With r²SCAN, we obtain for Zn2Pb3Te5 (I-4m2, tetragonal) (remark: without LO-TO splitting) a highest zone-center phonon frequency of 168 cm⁻¹.
Calculations on Cu2MgGeSeTe3 (Cm, monoclinic) with PBEsol yield a lowest optical phonon at the zone centre (negative if imaginary) of 43.46 cm⁻¹.
Calculations on AlIrFeTa (F-43m, cubic) with PBEsol yield a net magnetic moment of 0.2 μB per atom.
With PBE0, we obtain for MgPb4Se3S2 (Immm) a theoretical band gap of 1.3 eV.
With r²SCAN, we obtain for AlAg (I4_1/amd, tetragonal) a resistivity from phonons at 300 K (in the basal plane) of 8.797 μΩ cm, a resistivity from phonons at 300 K (along c) of 10.62 μΩ cm, an electron-phonon coupling constant λ of 0.489 and an electrons' mean free path at 300 K of 9.892 nm.
Calculations on GaKGeSeS3 (P1, triclinic) with PBEsol yield a hole mass (harmonic mean over directions) of 1.051 m_e, a shear modulus (Hill average) of 9.11 GPa, a Young's modulus (Hill average) of 23.89 GPa, a Poisson's ratio (Hill average) of 0.311 and a longitudinal speed of sound in a polycrystal of 3.269 km/s.
With r²SCAN, we obtain for CdPbSrO2ICl (Cm, monoclinic) a density of 5.818 g/cm³, a mean distance to the nearest neighbour of 2.442 Å, a lattice constant a of 12.28 Å, a lattice constant b of 4.036 Å, a lattice constant c of 8.109 Å and a β of the conventional cell of 121.3 °.
With r²SCAN, we obtain for SbOCl2Br (C2/m, monoclinic) a mean electron effective mass of 1.18 electron masses.